[HSE06] near-interfacial V_O in an amorphous ZrO2/Al2O3 bilayer, both layers amorphous, 5.6 Å into the amorphous ZrO2 from interface 2, at a site bonded to 3 Zr (remark: one site in one model; a nearby site is lower; a lower state of another sort isn't counted; the defect moves or rebonds away from this site; includes a wider rearrangement of the stack; not converged with the cell's size; a lower structure may be missing; this method missed its lab check; includes rebonding): unrelaxed trap level (+2 → +1, initial-state geometry) above the valence band top of amorphous ZrO2 = 4.99 eV, relaxation energy after the vertical transition from charge +2 to +1 = 1.88 eV, unrelaxed trap level (+1 → +2, initial-state geometry) above the valence band top of amorphous ZrO2 = 2.32 eV, relaxation energy after the vertical transition from charge +1 to +2 = 0.79 eV, mass-weighted distortion ΔQ (+2/+1) = 23.9 amu^½ Å